| formula | symmetry | case | method | remark | formation energy [eV/atom] |
|---|---|---|---|---|---|
| F6 In1 Mn1 V1 | P312 | - | PBEsol | - | -2.34 |
| Cd1 Hg3 Mg1 Te5 | Imm2 | - | r2SCAN | - | -0.43 |
| O4 S1 Te3 Zr4 | I4mm | - | r²SCAN+D3(BJ) | - | -2.51 |
| Al1 Si1 Te1 | R3̄m | - | LDA+SOC | - | -0.21 |
| CuSnSb | F-43m | - | r2SCAN | - | 0.11 |
| Bi2STeI2 | Pm | sheet, 1 layer | PET-OMat-S+D3(BJ) (machine-learned potential) | - | -0.46 |
| Al1 Cu12 Ti3 | Fmm2 | - | PET-MAD-S 1.6 (machine-learned potential) | - | -0.11 |
| Ni1 Pt1 Ru6 W4 | P1 | - | optB88-vdW | doubtful: it includes the strain energy of another functional's geometry | 0.08 |